Simulation summary

the (010) orthorhombic B4 Ca1 Mn1 surface (No. 55) was studied in DFT-r2SCAN, where its surface energy equals 2.51 J/m^2.